Computed values

optB88-vdW//rev-vdW-DF2 predicts that SiH$_3$SiH$_2$SiH$_2$ on Si-terminated h-MoSi$_2$(10$\bar{1}$1) (remark: the same calculation in rev-vdW-DF2 missed its lab check; a bond is so stretched that an adsorbate may be little more than its pieces; some starts fell apart, so it may be short-lived) has an E$_f$ (vs. SiH$_4$(g), H$_2$(g)) of -0.97 eV.

optB88-vdW//rev-vdW-DF2 predicts that CH$_3$CH$_2$CH$_2$C(ads) on NiAl(110) with Al/Ni termination (remark: the same calculation in rev-vdW-DF2 missed its lab check) has an E$_f$ (vs. CH$_4$(g), H$_2$(g)) of 3.18 eV.

rev-vdW-DF2 gives MoHO$_2$Br on Mo(110) (remark: this method missed its lab check; some starts fell apart, so it may be short-lived) an energy of formation from Mo(s), HBr(g), H$_2$O(g) and H$_2$(g) of -4.46 eV.

r2SCAN+rVV10//rev-vdW-DF2 gives chain-C6 adsorbed on Ru/Si-terminated CsCl-type RuSi(110) (chain-C6: a chain of bare carbon atoms) (remark: the same calculation in rev-vdW-DF2 missed its lab check) an E$_f$ (vs. CH$_4$(g), H$_2$(g)) of 13.04 eV.